DFT results

Formula & Space group & Case & Functional & Remark & Result \\
\hline
Nb2MoSi6 & C222, No. 21 & - & PBEsol & - & B_0 197 GPa \\
V3Cr & Fm-3m, No. 225 & keeping the V3Mo lattice & r2SCAN-L & doubtful & maximum local spin moment 0.573 μ_B \\
gallium orthoniobate & I-4m2, No. 119 & - & PBEsol & - & theoretical smallest direct gap 2.096 eV \\
SnSi3 & P-3m1, No. 164 & at p = 1.5 GPa & SCAN0 & doubtful & theoretical energy gap 1.21 eV \\